formula, symmetry, method, result
Ca3BiBO3, "P6_3/mmc, #194", PBE, computed least direct gap 1.84 eV
NaBe2F5, "Cm, #8", HSE06, computed least direct gap 8.95 eV
KNaAu2S4, "P4/m, #83", r2SCAN, computed least direct gap 1.45 eV
Cu3Ni2O5, "P1, #1", r2SCAN, computed least direct gap 0.95 eV
ZrNbO3N, P21, r2SCANh, computed least direct gap 3.77 eV; density 6.05 g/cm³; energy above competing phases 56 meV/atom
CuAl3As2Se2, P-4m2, HSE06, computed least direct gap 2.03 eV
Sr6N3H2Br, P-3m1, r2SCANh, computed least direct gap 2.83 eV; density 4.22 g/cm³; energy above competing phases 4 meV/atom
Cs2MgAg2P2, "C2/m, #12", HSE06, computed least direct gap 2.45 eV; density 3.53 g/cm³; energy above competing phases 87 meV/atom